crystal  symmetry  system  method  formation energy [eV/atom]
CaGe₂O₅  Pbca  -  DFT-r2SCAN  -2.2
ThSr₂As₂Se  P3̄m1  -  DFT-r2SCAN  -1.9
GaInAuAgO₄  P2/c  -  DFT-HSE06  -1.1
Sm₂Pr₃Ge₃  P6₃/mcm  -  DFT-r2SCAN  -0.8
Al₁₂Cd₄BaSe₉S₁₂  Pmn2₁  -  r²SCAN+rVV10  -1.1
NiO₂  Pnnm  -  DFT-r2SCAN  -0.8
Ga₁₇O₂₁N₃  Cm  -  r²SCAN+rVV10  -1.9
HfCr₂O₈  P1̄  -  r²SCAN+rVV10  -2.3
Pd4Sn4HTe4  R3  no spin  DFT-r2SCAN  -0.3
(H3O)2SnCl6·8H2O  P21/c  -  r²SCAN+rVV10  -1.1
Pb₄O₇  P1̄  -  DFT-HSE06  -0.8
Al₆CsO₂N₅  I4̄2m  -  r²SCAN+rVV10  -1.9
Ba₄PoO₆  R3̄c  -  DFT-r2SCAN  -2.4
CrSn6Ge6Te13  R3  -  DFT-r2SCAN  -0.1
TiLaN₂  P4/nmm  -  DFT-r2SCAN  -1.7
Mg₂Li₄GeSe₂  I4̄m2  -  r²SCANh  -1.0
Bi₆Sr₄O₁₃  Amm2  treated as non-magnetic  DFT-HSE06  -1.8
Cu6PtO8  C2/m  -  DFT-HSE06  -0.6
W₇YCa₂₃AtO₄₈  P1̄  -  r²SCANh  -3.0
La₂TeO₆  P2₁  -  DFT-r2SCAN  -2.7
Ni₇V₂  C2/m  -  DFT-r2SCAN  -0.2
V₂TaC₂  R3̄m  -  DFT-r2SCAN  -0.6
VNa₂Si₂O₇  C2/c  -  r²SCAN+U  -2.7
Al₅Ga₃N₈  I4̄3m  -  DFT-r2SCAN  -1.2
Ca₃TeO₆  P2₁/c  -  DFT-HSE06  -2.4
TaPb₂S₂  P6₃/mmc  -  vdW-DF3-opt2  -0.7
GaAl3O6  Ia-3  -  DFT-r2SCAN  -2.9
Cd₂Mg₆S₇Cl₂  Immm  -  r²SCAN+rVV10  -1.5
Ti₂ON₂  P1  -  r²SCAN+rVV10  -2.2
CoO2  P42/mnm  -  DFT-r2SCAN  -1.1
La4PdGa12  Im-3m  -  DFT-r2SCAN  -0.6
Ba2MnO3  C2/c  -  r²SCAN+U  -2.6